Simulation summary

wurtzite aluminum nitride in P6₃mc, Be on the Al site (Be_Al), charge 0, spin 1/2, about C3v symmetry, nucleus: N with 1 Be at 1.72 Å and 3 Al at 1.89 to 1.91 Å, 3.23 Å from the atom with the most spin, mean of 3 alike by PBEsol on HSE06 geometries → isotropic ¹⁴N hyperfine coupling a 1.63 MHz, axial ¹⁴N hyperfine coupling b (A∥ = a + 2b) 1.88 MHz, quadrupole coupling eQVzz/h of ¹⁴N -0.41 MHz, net spin on the atom (in its Voronoi cell) 0.035 electrons